A neutral titanium monovacancy in GaNi2Ti in P4/mmm (32-atom cell, from the pure elements) was studied in SevenNet-l3i5 (machine-learned potential), where its defect formation enthalpy ΔH_f equals 2.08 eV.

Within r2SCAN, neutral antisite aluminum on the manganese sublattice in Al2CLaMn2 in P4/mmm (24-atom cell, from the pure elements) (remark: doubtful: the cell may not be fully relaxed) is found to have a defect formation enthalpy ΔH_f of 0.83 eV.

Within PET-OMat-S (machine-learned potential), a neutral native phosphorus interstitial in CaPPt3 in I4mm (25-atom cell, from the pure elements) (remark: doubtful: the cell, or its vacuum, may be too small for this result) is found to have a defect formation enthalpy ΔH_f of 2.30 eV.

Within rev-vdW-DF2, neutral antisite germanium on the silver sublattice (site 3 of 3) in ordered SrAg2Sn0.5Ge1.5 in P-4m2 (30-atom cell, from the pure elements) (remark: doubtful: it includes the strain energy of another functional's geometry) is found to have a defect formation enthalpy ΔH_f of 0.10 eV.

A neutral Cs vacancy in Cs2Hg3Se4 in C2/m (36-atom cell, from the pure elements) was studied in PBEsol, where its defect formation enthalpy ΔH_f equals 2.93 eV.

A neutral indium monovacancy (site 3 of 4) in ordered In0.8Al0.2P0.2Sb0.8 in Cm (30-atom cell, from the pure elements) was studied in r²SCAN+D4+SOC (remark: doubtful: it includes the strain energy of another functional's geometry), where its defect formation enthalpy ΔH_f equals 2.68 eV.

A neutral native tin interstitial in Ag2SnTe3 in Cc (36-atom cell, from the pure elements) was studied in LDA (remark: doubtful: it includes the strain energy of another functional's geometry), where its defect formation enthalpy ΔH_f equals 0.54 eV.

A neutral copper monovacancy in CuGa2Ir4Ni in P4/mmm (32-atom cell, from the pure elements) was studied in MACE-MPA-0 (machine-learned potential), where its defect formation enthalpy ΔH_f equals 0.87 eV.

Neutral antisite beryllium on the germanium sublattice in AsBeGeP in Cc (40-atom cell, from the pure elements) was studied in PET-OMAD-S (machine-learned potential), where its defect formation enthalpy ΔH_f equals 0.65 eV.

Within HSE06, a neutral ruthenium monovacancy in Ir3Ru in C2/m (32-atom cell, Ir-rich) (remark: doubtful: it includes the strain energy of another functional's geometry) is found to have a defect formation enthalpy ΔH_f of 2.10 eV.

A neutral tin monovacancy in GaPt4Sn in P4/mmm (24-atom cell, from the pure elements) was studied in MACE-MPA-0 (machine-learned potential), where its defect formation enthalpy ΔH_f equals 3.52 eV.

A neutral germanium monovacancy (site 1 of 8) in Ge2Si in Cm (72-atom cell, Ge-rich) was studied in LDA (remark: doubtful: it includes the strain energy of another functional's geometry), where its defect formation enthalpy ΔH_f equals 3.00 eV.